Computed values

- gas-phase oxidative-addition pathway from Co(CO)2(NO) + SiH2Cl2 to CoH(SiHCl2)(CO)2(NO): PBE0-D3(BJ)//ωB97X-D3(BJ) (remark: the same calculation in ωB97M-V missed its lab check on transition metals' reaction enthalpies; spin-contaminated; the bond is only partly broken in the product) reaction enthalpy at 298 K -56.3 kJ/mol
- the reaction SiI2N(C(CH3)(NCH3))(CH3)* → SiIN(C(CH3)(NCH3))(CH3)* + I* on Si-terminated NiSi2(111): RPBE//rev-vdW-DF2 (remark: not checked against measurements) reaction energy (each species adsorbed separately) -0.69 eV
- gamma-InSe (R3m), interstitial Ti, with the pure elements as reservoirs: rev-vdW-DF2 with HSE06 band edges (remark: a lower state may be missing; not checked against measurements) formation energy with Fermi level in mid gap 0.59 eV, most stable charge with Fermi level in mid gap 2 e
- amorphous Al2O3 with 7.2 OH per nm², F atom (bonded to Si; F-Si 1.69 Å; one of 3 alike) of intact adsorbed SiF4, coverage 0.90 per nm²: r2SCAN ΔSCF on r2SCAN+rVV10 geometries (remark: not checked against measurements; one small patch, and a learned potential made the glass; the surface is metastable, as it has a lower form; a bond of the surface opens) core-level F 1s binding-energy shift (relative to F bonded to Si in gaseous SiF4) -3.41 eV, initial-state part of the F 1s shift (relative to F bonded to Si in gaseous SiF4) -1.60 eV, final-state (screening) part of the F 1s shift (relative to F bonded to Si in gaseous SiF4) -1.81 eV
- nitrogen vacancy near the Si2N2O/Si(001) interface, at a depth of 2.6 Å in amorphous Si2N2O from interface 2, 3-fold coordinated by Si: r2SCAN (remark: one site in one model; the defect moves or rebonds away from this site; a lower state of another sort isn't counted; the same calculation in HSE06 missed its lab check) effective correlation energy U (charge 0) 0.58 eV
- α-ZrSi (Pnma), r2SCAN structure, axes b < c < a: r2SCAN product ρλ of resistivity and mean free path (constant mean free path, along a) 30.7 ×10⁻¹⁶ Ω m², product ρλ of resistivity and mean free path (constant mean free path, along b) 30.2 ×10⁻¹⁶ Ω m², product ρλ of resistivity and mean free path (constant mean free path, along c) 31.9 ×10⁻¹⁶ Ω m², product ρλ of resistivity and mean free path (constant mean free path, from the conductivity's mean over directions) 30.9 ×10⁻¹⁶ Ω m²
- OH-terminated amorphous SiO2 (4.1 OH nm⁻²), intact adsorbed AlMeCl2, adsorbed at a surface density of 0.69 × 10¹⁴ per cm²: r2SCAN on r2SCAN+rVV10 geometries (remark: one small patch, and a learned potential made the glass; the surface is metastable, as it has a lower form) shift of the vacuum level by the adsorbate (relative to the adsorbate-free surface) 0.45 eV
- pristine Co(0001), reaction Ru(EtCp)2 → Ru(EtCp)* + EtCp* (Ru(EtCp)2 = bis(ethylcyclopentadienyl)ruthenium) at a full inhibitor layer of acetic acid (bound by AcOH → C2H3O2* + ½ H2; 6.8 per nm²), surface cell area 1.47 nm², p = 10 Pa: transition-state theory on optB88-vdW//r2SCAN+rVV10 (remark: not checked against measurements; a structure isn't fully relaxed; a surface atom is drawn up, over an unknown barrier; from a constrained structure, not a true saddle; the final products' energy is unknown; with estimated vibrations) log10 of the net rate per site in s⁻¹, ignoring competing reactions (150 °C) -52.1, log10 of the net rate per site in s⁻¹, ignoring competing reactions (250 °C) -42.4, log10 of the net rate per site in s⁻¹, ignoring competing reactions (350 °C) -35.8
- Hf0.5Zr0.5O2:La,Sc (antipolar Pbca, La = 3.12% of cations, Sc = 3.12% of cations, compensating V_O = 1.56% of O sites), fully relaxed, single Hf15Zr15LaScO63 SQS: HSE06 on r2SCAN+rVV10 geometries (remark: not checked against measurements) calculated band gap (counting any defect levels) 5.3 eV
- Ru(chd)(CO)2 adsorbed on Ru(10-11), chd: 1,3-cyclohexadiene: optB88-vdW//rev-vdW-DF2 (remark: the same calculation in rev-vdW-DF2 missed its lab check; some starts fell apart, so it may be short-lived) formation energy (against Ru(s), CH4(g), H2O(g) and H2(g)) 6.38 eV
- diamond cubic Si (Fd-3m), C on Si's site next to interstitial Cl, charge +1, atom: C with 4 Si at 1.93 to 2.03 Å, part of the defect: r2SCAN ΔSCF (remark: such values missed their lab check; one k-point can split like atoms by about 0.3 eV) core-level C 1s binding-energy shift (relative to C on Si's site at charge 0) 0.28 eV, initial-state part of the C 1s shift (relative to C on Si's site at charge 0) 0.23 eV, final-state (screening) part of the C 1s shift (relative to C on Si's site at charge 0) 0.05 eV
- (0001) surface of GaN with three quarters of the outermost gallium atoms bonded to NH2 and the remainder to NH3, band of the antisymmetric N-H stretch of weakly hydrogen-bonded NH2 bonded to Ga (the lower in wavenumber of 2 such; 3 modes per cell), lateral cell size 1.0 nm²: PBEsol (remark: the slab has an unscreened polarization field) mean length of the stretching bonds 1.030 Å
- zinc-blende CdTe (F-43m), interstitial H, charge +1, C3v symmetry, local vibrational mode: the highest of 2, mainly a stretch of Te-H: RPBE at r2SCAN's lattice harmonic wavenumber (64-site cell, one k-point) 1965 cm-1
- bare NiSi(010), in the setting Pnma, whose b is the shortest axis, reaction H2 → H* + H*, 1.13 nm² cell: optB88-vdW//r2SCAN+rVV10 (remark: not checked against measurements; the slab has a lower form) reaction energy (from the separated reactants to the adsorbed products) 0.10 eV
- bare W(110), bis(ethylcyclopentadienyl)ruthenium adsorbed on a full inhibitor layer of acetylacetone (enol) (bound by Hacac → C5H7O2* + ½ H2; 2.7 per nm²), 1.48 nm² cell, gas at 10 Pa: transition-state theory on optB88-vdW//r2SCAN+rVV10 (remark: not checked against measurements; with estimated vibrations) log10 of the equilibrium fractional coverage by the intact molecule, ignoring reactions (250 °C) -6.0
- P21/c Hf0.5Zr0.5O2 with 18.8% of the cations replaced by Si, fully relaxed, single Hf13Zr13Si6O64 SQS: r2SCAN+rVV10 (remark: the monoclinic phase is strongly distorted) effective coordination number of O 2.6, mean bond length of O 1.978 Å